Computed values

According to DFT-r2SCAN, O bound to the Co vacancy in cobalt silicide CoSi₂ (Fm3̄m) (O adjacent to 2 Si) (remark: not checked against measurements) has a vacancy trapping energy of interstitial oxygen neglecting zero-point energy (positive when trapping is favorable) of 1.23 eV and an interstitial O–vacancy binding energy including zero-point energy (positive = attractive) of 1.23 eV.